[BEEF-vdW] Y4InSnC2 in P-6m2 (remark: doubtful: it includes the strain energy of another functional's geometry): energy of formation = -0.53 eV/atom